First-principles data

- monoclinic TaWAl$_{2}$ (No. 6): PBEsol lowest optical phonon at the zone centre (negative if imaginary) 126.7 cm⁻¹, electron-phonon coupling constant λ 0.318, electrons' mean free path at 300 K 9.051 nm
- W2Mo (Cmmm): EAM (force field) lowest optical phonon at the zone centre (negative if imaginary) 117.9 cm⁻¹
- CrCo2 (P63/mmc): r2SCAN lowest optical phonon at the zone centre (negative if imaginary) 86.92 cm⁻¹
- trigonal HfMo$_{3}$S$_{5}$Te$_{3}$ (No. 156): HSE06+D3(BJ) lowest optical phonon at the zone centre (negative if imaginary) 21.65 cm⁻¹
- TiCrSe2 (P-31m): PET-OMat-S (machine-learned potential) (remark: doubtful: it relaxed to a cell whose proportions differ from the given one's by over 8%) lowest optical phonon at the zone centre (negative if imaginary) 79.95 cm⁻¹
- rhombohedral B$_{3}$N$_{2}$P (No. 155): GFN1-xTB (tight binding) lowest optical phonon at the zone centre (negative if imaginary) 21.78 cm⁻¹
- cubic NaCaAlH$_{6}$ (No. 216): PBEsol lowest optical phonon at the zone centre (negative if imaginary) -283.9 cm⁻¹, mean electronic relative permittivity 4.449, long-wavelength refractive index (mean over directions) 2.109, birefringence (extraordinary less ordinary index) 0.000
- rhombohedral Hf$_{3}$Te$_{5}$Se (No. 146), at the lattice parameters of Ti$_{3}$Te$_{5}$Se: r2SCAN+rVV10 lowest optical phonon at the zone centre (negative if imaginary) 72.42 cm⁻¹
- orthorhombic Cu$_{2}$CdPbS$_{2}$Te$_{2}$ (No. 42), at 2 gigapascals: MACE-MPA-0 (machine-learned potential) lowest optical phonon at the zone centre (negative if imaginary) 41.68 cm⁻¹
- cubic Ca$_{2}$ZrFeO$_{6}$ (No. 225): r2SCAN lowest optical phonon at the zone centre (negative if imaginary) -214.6 cm⁻¹
- orthorhombic MgCd$_{2}$S$_{2}$Se (No. 44): r2SCAN lowest optical phonon at the zone centre (negative if imaginary) 50.25 cm⁻¹
- hexagonal molybdenum phosphide, biaxially strained by -3% in the (11-20) plane: PBEsol lowest optical phonon at the zone centre (negative if imaginary) 432.7 cm⁻¹
- monoclinic Cd$_{2}$Hg$_{3}$STe$_{4}$ (No. 8), -0.8% [010] uniaxial strain: PET-MAD-S 1.6+D3(BJ) (machine-learned potential) lowest optical phonon at the zone centre (negative if imaginary) 18.06 cm⁻¹
- triclinic Mg$_{2}$Hg$_{4}$Se$_{3}$S$_{3}$ (No. 1): PBEsol lowest optical phonon at the zone centre (negative if imaginary) 24.27 cm⁻¹
- trigonal La$_{2}$Zn$_{3}$NiAl$_{2}$ (No. 156): PET-OMat-S (machine-learned potential) lowest optical phonon at the zone centre (negative if imaginary) 70.03 cm⁻¹
- rhombohedral Ti$_{2}$VMo$_{2}$ (No. 166): MACE-MPA-0 (machine-learned potential) lowest optical phonon at the zone centre (negative if imaginary) 169.9 cm⁻¹
- rhombohedral tin diselenide (No. 166): rVV10 lowest optical phonon at the zone centre (negative if imaginary) 91.37 cm⁻¹
- triclinic CsSiS$_{3}$ (No. 2): PBEsol lowest optical phonon at the zone centre (negative if imaginary) 51.29 cm⁻¹, mean electronic relative permittivity 4.779, long-wavelength refractive index (mean over directions) 2.186
- cubic ZrNbV$_{4}$ (No. 216): PBEsol lowest optical phonon at the zone centre (negative if imaginary) 172.2 cm⁻¹
- tetragonal Al$_{2}$GeSe (No. 122): r2SCAN lowest optical phonon at the zone centre (negative if imaginary) 93.74 cm⁻¹, mean lattice thermal conductivity at 300 K 22.55 W/(m K), lattice thermal conductivity across the c axis at 300 K 22.73 W/(m K), lattice thermal conductivity along the c axis at 300 K 22.19 W/(m K), mean lattice thermal conductivity at 300 K with a single isotope of each element 24.07 W/(m K)
- monoclinic CsTlIn$_{2}$Cl$_{4}$ (No. 10): PBEsol lowest optical phonon at the zone centre (negative if imaginary) -62.25 cm⁻¹, mean electronic relative permittivity 4.235, long-wavelength refractive index (mean over directions) 2.058
- hexagonal Fe$_{2}$Ge (No. 194): PBEsol lowest optical phonon at the zone centre (negative if imaginary) -126.8 cm⁻¹
- hexagonal beryllium nitride, biaxially strained by -1.2% in the (0001) plane: HSE06 lowest optical phonon at the zone centre (negative if imaginary) 249.1 cm⁻¹
- monoclinic La$_{2}$Ag$_{3}$Zn (No. 8): PET-OMat-S (machine-learned potential) lowest optical phonon at the zone centre (negative if imaginary) 37.86 cm⁻¹